Calculated properties

Crystal & Case & Theory & Wiberg bond order between the central Mo and the leaving O & IAO charge on the central Mo atom [e] & q_IAO(leaving O) [e] & Mo-F Wiberg bond order (forming bond) \\
\hline
first transition state encountered when aqueous F⁻ breaks the Mo-O bond of MoO2(OH)-OMoO2OH (a cluster representing MoO3) & 1 further explicit water, etchant at 1 mol/L, a path on which the metal first binds the new group; at this point: Mo-F forms and H transfer & ωB97M-V/SMD//B3LYP-D4 & 0.81 & 1.93 & -0.83 & 0.13 \\